First-principles data

We ran DFT (LDA) on a (010)-oriented Cs1 F3 Sn1 surface (No. 62) (9.0 Å thick layer) and found that its ionisation energy is 5.64 eV.
When Nb3AgHg (Fmm2) is calculated with PET-MAD-S 1.6 (machine-learned potential), the modulus of rigidity (Hill average) is 39.49 GPa, the modulus of elasticity (Hill average) is 107.4 GPa, the Nb$_3$Ag$_2$–Nb$_3$Hg$_2$ mixing energy (I4/mmm endmembers as reference) is -22.65 meV atom⁻¹, the ν (Hill average) is 0.360, the polycrystalline longitudinal sound velocity is 4.125 km s⁻¹ and the transverse acoustic velocity v$_T$ in polycrystalline form is 1.931 km s⁻¹.